* gaseous InCl2(OEt), name: dichloro(ethoxo)indium: binary-encounter-Bethe (BEB) theory on G0W0 levels//ωB97X-D3(BJ) (remark: not checked against measurements) electron-impact total ionization cross section (TICS) at 100 eV 17.6 Å², electron-impact total ionization cross section (TICS) at 200 eV 14.2 Å², electron-impact total ionization cross section (TICS) at 500 eV 8.56 Å², electron-impact total ionization cross section (TICS) at 1000 eV 5.24 Å²
* diamond cubic Si (space group Fd-3m), As on Si's site next to S on Si's site, charge 0, spin 1/2, about Cs symmetry, nucleus: Si with 4 Si at 2.36 to 2.37 Å, 5.87 Å from the atom with the most spin, mean of 2 alike: PBEsol on HSE06 geometries (remark: the cell is far too small for this state) ∫(ρ↑ − ρ↓) dV over the atom's Voronoi cell 0.009 electrons
* Si3H8* → SiH3SiHSiH3* + H* on Si-terminated C54-TiSi2(111) with preadsorbed CH3 at 10.3 nm⁻², simulation cell of 1.36 nm² in the surface plane: rev-vdW-DF2 (remark: this method missed its lab check on clean surfaces' barriers; the surface itself rearranges; it may split as it lands; the layer has a lower arrangement that the search missed; the layer rearranges into a lower form than its reference; may include a further rebuilding of the surface; the barrier may be too low, as DFT didn't follow the whole path) E_TS − E_IS, with the adsorbed reactant as initial state 1.65 eV
* gas-phase reaction Ir(acac)(CO)2 + TiCl4 → IrCl(CO)2 + Ti(acac)Cl3, acac: acetylacetonate: transition-state theory with Eckart tunneling on ωB97M-V//ωB97X-D3(BJ) (remark: not checked against measurements) log10 rate constant (cm3 molecule-1 s-1, 100 °C, high-P limit) -17.9, log10 rate constant (cm3 molecule-1 s-1, 200 °C, high-P limit) -17.3, log10 rate constant (cm3 molecule-1 s-1, 300 °C, high-P limit) -17.0, log10 rate constant (cm3 molecule-1 s-1, 400 °C, high-P limit) -16.7
* elementary step Ru(CH2CHCHCH2)(CO)3* → Ru(CH2CHCHCH)(CO)3* + H* on CH2CHCHCH2-covered Ru(0001) with 1.9 preadsorbed CH2CHCHCH2 per nm², simulation cell of 1.59 nm² in the surface plane: harmonic transition-state theory on RPBE//rev-vdW-DF2 (remark: a ligand is bound by another atom than usual; may be too fast, as any rise to the separated fragments isn't counted) log10 k_fwd (s⁻¹) at 200 °C 10.4, log10 k_fwd (s⁻¹) at 300 °C 10.9, log10 k_fwd (s⁻¹) at 400 °C 11.2
* rhodium interstitial in amorphous Ga2O3, +2 charge state, average over supercells: r2SCAN (remark: a learned potential made the glass) QTAIM charge of Rh at the start of migration 0.96 e, net spin moment at the initial site of the migration path 1 μ_B, distance between Rh and the closest neighboring atom in the initial configuration for migration 1.94 Å, strain energy of the amorphous host at the initial state of the hop 2.88 eV
* gas-phase abstraction Rh(EtCp)(chd) + CH3 → Rh(cyclo[CH2CHCHCHCHCH])(EtCp) + CH4, chd: 1,3-cyclohexadiene: PW6B95-D3(BJ)//ωB97X-D3(BJ) (remark: the same calculation in ωB97M-V missed its lab check on activation energies) enthalpy barrier at 298 K with respect to the free reactants on the doublet potential energy surface 18.9 kJ/mol
* CO2* dissociating to CO* + O* on Al/Cu-terminated θ-CuAl2(101): harmonic transition-state theory on r²SCAN+rVV10//rev-vdW-DF2 (remark: the same calculation in rev-vdW-DF2 missed its lab check on barriers; the surface itself rearranges) log10 k_fwd (s⁻¹) at 200 °C 5.8, log10 k_fwd (s⁻¹) at 300 °C 7.1, log10 k_fwd (s⁻¹) at 400 °C 8.1, 300 °C reverse rate constant per site at unit coverages, log10(k/s⁻¹) -1.2, log10 of the reactive sticking coefficient at 300 °C -2.1
* surface dissociation step CCHCHC(ad) → 2 CHC(ad) on RuAl(110), Al/Ru termination: rev-vdW-DF2 C···C distance in the TS, breaking bond 2.16 Å, ν_imag of the transition state (magnitude, slab frozen) 391 cm^-1, net Bader charge of the adsorbate at the transition state -1.70 e, ZPE correction to E_a,fwd -0.10 eV
* Au solute atom at the [1-10]-axis Σ3 symmetric tilt CSL boundary on the (111) plane of bcc Mo, solute on the roomiest Mo site, 0.69 nm² of boundary per solute atom: r2SCAN (remark: this method missed its lab check) segregation energy ΔE_seg from a bulk Mo substitutional site (negative if bound) -1.55 eV
* gas-phase reaction BH2N(C(CH3)(NCH3))(CH3) → BH2N(C(CH3)(N))(CH3) + CH3: a collision-limit estimate on CCSD(T)//PBE0-D3(BJ) with Lindemann falloff (remark: not checked against measurements) upper-limit log10 k (k in s⁻¹) at 300 °C with 100 Pa of N2 as bath gas -9.3
* In-Ga-Zn oxide (amorphous, 3:2:1 metal atomic ratio), In atom (bonded to 6 O; 2.56 Å from the defect) at interstitial H (charge +1; as a hydroxyl; nearest metals Ga at 2.5 Å, In at 2.6 Å, Ga at 2.6 Å, In at 2.7 Å and In at 2.8 Å): HSE06 on r²SCAN geometries (remark: such values missed their lab check, which had only other elements; a learned potential made the glass) nuclear quadrupole interaction constant C_Q(¹¹⁵In) -115 MHz
* β-Si3N4(0001) with 6.0 NH2 and 6.0 NH per nm², band of the wag of NH2 bonded to Hf and Si (mixed with the twist of NH2 bonded to Hf and Si; the highest in wavenumber of 4 such; one mode per cell) at the reacting site after the step N-H* + HfI4 → N-HfI3* + HI, 1.5 nm² cell: r²SCAN+rVV10 (remark: such values missed their lab check in r2SCAN+rVV10; the product may have lower forms) harmonic frequency 1078 cm^-1
* bare monoclinic HfO2(001), surface O atom (bonded to 2 Hf, and to C of the adsorbate; level with the adsorbate-free surface's top heavy atom) beside intact adsorbed C2H4, coverage 0.95 per nm²: r²SCAN ΔSCF on r²SCAN+rVV10 geometries (remark: its lab check passed, but had no case like this; the surface is metastable, as it has a lower form; a bond of the surface opens) BE(O 1s) relative to E_vac of the surface prior to adsorption (single-line experimental calibration) 537.06 eV, O 1s CLS relative to the substrate component 1.01 eV, O 1s XPS shift due to initial-state effects, measured from the substrate's own peak 0.49 eV, core-hole screening contribution to the O 1s BE shift relative to the substrate signal 0.52 eV
* aqueous-phase reaction of HF with SiH2(SiH3)-SiH3 (Si cluster model) that breaks the Si-Si bond, associative pathway, 6 additional explicit waters, etchant concentration 1 mol/L: PBE0-D3(BJ)/SMD//B3LYP-D4 (remark: this method missed its lab check; the change with temperature is unreliable) common logarithm of the transition-state theory (TST) rate per bond per second in 1 molar etchant at 80 °C -4.9
* a-GaZnO (Ga:Zn = 1:2), Ga atom (with a share of the trapped electrons; neighbours O at 1.86, 1.89 and 1.94 Å; nearest metal Ga at 2.47 Å; 3.79 Å from the defect) at interstitial H (charge -1; as a hydroxyl; nearest metals Zn at 2.4 Å, Zn at 2.5 Å, Ga at 2.6 Å, Zn at 2.7 Å and Ga at 3.2 Å): r2SCAN (remark: such values missed their lab check; a learned potential made the glass; the structure isn't a minimum in HSE06; metals trap two of the electrons, and in HSE06 such forms are almost never as stable as charge +1; includes a lasting rearrangement of the glass) nuclear quadrupole coupling constant C_Q of ⁷¹Ga -21.0 MHz, EFG asymmetry parameter η 0.24
* BN (space group F-43m), Mn on B's site, charge 0, spin 2, about D2d symmetry, nucleus: B with 4 N at 1.50 to 1.58 Å, 2.63 Å from the atom with the most spin, mean of 4 alike: HSE06 (remark: the ground state is unsure; in a test radical the isotropic part was over 25% off the all-electron value) principal ¹¹B hyperfine coupling constant of smallest magnitude 1.00 MHz, boron-11 HFC principal value (second largest in magnitude) 1.29 MHz, largest-magnitude principal value of A(¹¹B) 4.92 MHz, core polarisation term of the ¹¹B isotropic HFCC -0.05 MHz
* 4H-SiC, substitutional germanium impurity at the silicon site neighboring a substitutional magnesium impurity at the silicon site, Si_h–Si_k site pair, M(q = 0) = 2 μ_B, M(q = -1) = 1 μ_B: DD-r²SCAN (remark: the pair isn't bound at some charges; the carrier changes its orbital on the way; such barriers missed their lab check, and real ones can be far lower) hole capture barrier from Marcus theory (initial charge state -1) 0.18 eV
* a-InZnO (In:Zn = 2:1), Zn atom (neighbours O at 1.94, 1.95 and 1.99 Å; H at 1.80 Å; nearest metal Zn at 2.92 Å; 1.8 Å from the defect) at an O vacancy holding one H (charge -1; as H on metal; the missing O was bonded to 2 In and 2 Zn; nearest metals Zn at 1.8 Å, In at 1.8 Å, Zn at 2.3 Å, In at 2.3 Å and Zn at 3.3 Å): HSE06 ΔSCF on r²SCAN geometries (remark: not checked against measurements; a learned potential made the glass; the structure isn't a minimum in HSE06; it may ionize in a larger cell; metals trap two of the electrons, and in HSE06 such forms are almost never as stable as charge +1; without the cell's charged background, about 0.2 eV higher per unit of positive charge) Zn 2p core-level shift (CLS) from the mean Zn binding energy in the pristine film 0.09 eV
* aqueous cleavage of the Si-O bond of Si(OH)3-OGe(OH)3 (a cluster model of SiGe's oxide) by F⁻ with NH4⁺, with 3 extra water molecules treated explicitly, 1 mol L⁻¹ preassembled etchant, via an associative pathway: LC-ωPBE-D3(BJ)/SMD//B3LYP-D4 (remark: this method missed its lab check) Δ‡G at 25 °C (greatest increase from the reactants or any preceding local minimum) 48.3 kJ/mol, log10 of the reaction rate per bond in 1/s from the Eyring equation at 25 °C with the preassociated etchant complex at 1 M 4.3
* the gas-phase reaction CH2CCHNH2 → CHCCHNH2 + H: a collision-limit estimate on ωB97M-V//PBE0-D3(BJ) with Lindemann falloff (remark: not checked against measurements) upper-limit log10 k (k in s⁻¹) at 300 °C with 100 Pa of N2 as bath gas -15.3
* Mn at the coincidence interface of Cu(111) with Mo(110), one solute atom per 1.11 nm², matched at 10:8 surface cells, rotated by 5.3°, Mo strained by 0.3% and -1.7%: PBEsol (remark: the same calculation in r2SCAN missed its lab check; an idealized interface, with no sites tried inside the Mo; the conductor would break within itself first) Δ(2γ_int) per solute atom in the Rice-Wang model, solute on the Cu fracture surface (negative = embrittling) 0.28 eV
* a-InGaZnO4 at a low density of 5.24 g/cm³, O atom (bonded to 2 In and 2 Zn; 3.73 Å from the defect) at interstitial H (charge +1; as a hydroxyl; nearest metals Zn at 2.5 Å, In at 2.7 Å, Zn at 3.0 Å, Zn at 3.1 Å and Ga at 3.4 Å): r2SCAN (remark: not checked against measurements; a learned potential made the glass; includes a lasting rearrangement of the glass; without the cell's charged background, about 0.2 eV higher per unit of positive charge; with the core hole its sign may differ) initial-state O 1s core-level shift (CLS) from the mean O binding energy in the defect-free film 0.22 eV, defect-induced initial-state shift in the O 1s binding energy of the same atom 0.10 eV
* rutile TiO2 with 4 interstitial H and 1 Ti vacancy in 16 formula units, most stable of the configurations tested, unstressed P1 structure, axes as in ideal rutile with a ≤ b: PBEsol (remark: not checked against measurements; the rutile cell can't hold a distortion that may lower it; undoped rutile TiO2 comes out much too soft; includes local shifts around the defects) average polar shift of Ti in the a direction 0.039 Å, site-averaged Ti polar displacement δ_b 0.012 Å, average polar displacement of Ti along c 0.037 Å
* trigonal Te (space group P3_121, trigonal), manganese in an interstitial position: r²SCAN+rVV10 with HSE06 band edges (remark: an unsure finite-size correction; a lower state may be missing; unreliable, as a larger cell changes the relaxation energy greatly; this method missed its lab check on levels) reorganization energy for hole capture by the q = +1 defect 0.37 eV
* aqueous conversion of [Cd(C3H4N2)2(H2O)4]²⁺ (octahedral, singlet, ligand bound by 2 ring N, protonated at ring N ×2) to [Cd(C3H4N2)2(H2O)5]²⁺ (pentagonal bipyramidal, singlet, ligand bound by 2 ring N, protonated at ring N ×2), balanced by liquid water; ligand, in any protonation state: pyrazole: LC-ωPBE-D3(BJ)/SMD//B3LYP-D4 with no outer waters (remark: not checked against measurements) standard Gibbs free energy change at 25 °C 13.0 kJ/mol
* bare, unpassivated (100) TiN, Si atom (in C4H13N2Si; bonded to H and 2 N, and to Ti of the surface) of the adsorbed product of the step SiH(NMe2)3 → SiH(NMe2)2* + NMe2*, coverage = 0.86/nm2: RPBE ΔSCF on r²SCAN+rVV10 geometries (remark: not checked against measurements; the program warned about the relaxation's electronic state; the product may have lower forms; the hole is probably overscreened in this small cell) core-level Si 2p3/2 binding-energy shift (relative to Si bonded to H and 3 N in gaseous SiH(NMe2)3, after adding the adsorbate-free surface's work function) -3.20 eV
* amorphous In-Ga oxide (In:Ga = 1:1), O atom (bonded to 3 In at 2.10 to 2.12 Å), defect-free, quenched sample 5: LAK on r²SCAN geometries (remark: such values missed their lab check; a learned potential made the glass) NQCC C_Q for ¹⁷O 4.38 MHz
* wet chemical oxidation of the Si-Si bond of SiH(SiH3)2-SiH3 (Si cluster model) with aqueous H2O2, microsolvated by 6 additional waters, etchant at 1 mol L⁻¹, alternative to the lowest-energy path found, oxidation in a single step: PBE0-D3(BJ)/SMD//B3LYP-D4 (remark: this method missed its lab check) Δ‡G at 25 °C (greatest increase from the reactants or any preceding local minimum) 111.5 kJ/mol
* NH2 adsorbed on Pt(111), with a quarter layer of O in fcc hollows (2×2), coverage 0.94 per nm², intact: RPBE d_min(N_ads-Pt_surf) 2.08 Å
* unpassivated IrO2(110) surface, etch step *Ir + *OH + HF(g) → *Ir-F + H2O(g) (HF turning OH into H2O; once the site has reacted with 1 HF), lateral cell area of 1.20 nm²: RPBE//r²SCAN+rVV10 (remark: not checked against measurements; its electronic state is in doubt; the saddle covers only part of the step) activation energy from the adsorbed state 0.13 eV, transition state energy with respect to the separated reactants -0.39 eV
* cleavage of the Ge–O bond by aqueous HF2⁻ in the Ge(OH)3-OGe(OH)3 cluster model of GeO2, associative pathway, 3 additional explicit waters, etchant concentration 1 mol/L: PBE0-D3(BJ)/SMD//B3LYP-D4 (remark: this method missed its lab check) free energy of intermediate 1 (adduct) at 25 °C with respect to the separated reactants 1.4 kJ/mol